Simulation summary

crystal  symmetry  system  method  result
NiVO4  C2/m  at T = 300 K  r2SCAN+U  cubic-to-harmonic force ratio in percent at classical thermal displacements 15; % of heat-carrying phonon scattering from 4ph processes 8; coherence contribution to lattice thermal conductivity in percent 5
Zn(AsF6)2  P-1  -  r2SCAN+rVV10  max. phonon frequency 790 cm⁻¹; highest zone-centre LO frequency 790 cm⁻¹; average phonon frequency ⟨ω⟩ 346 cm⁻¹; Debye temperature θD from the average phonon frequency 664 K; largest phonon DOS gap 78 cm⁻¹; zero-point energy (ZPE) 64.4 meV atom⁻¹